{"formula": "Al₀.₇₅Sc₀.₂₅N (wurtzite), Mg content 4.17% and Si content 4.17% of cation sites", "case": "σ = 0, single SQS configuration, Al₃₂Sc₁₂Si₂Mg₂N₄₈", "xc": "LDA", "remark": "not checked against measurements", "lattice parameter a [Å]": 3.206, "c-axis lattice constant [Å]": 4.940}
{"formula": "rutile TiO₂ with 2 Ti replaced by In and 1 by Mo in a supercell of 8 formula units", "case": "lowest-energy atomic arrangement found, Imm2 after optimization at zero stress, referred to ideal rutile axes a ≤ b", "xc": "r2SCAN+rVV10", "remark": "not checked against measurements", "lattice parameter a [Å]": 4.704, "length of lattice vector b [Å]": 4.704, "c lattice parameter [Å]": 3.065, "formula-unit volume [Å³]": 33.87, "maximum deviation of the cell angles from 90° [deg]": 2.9}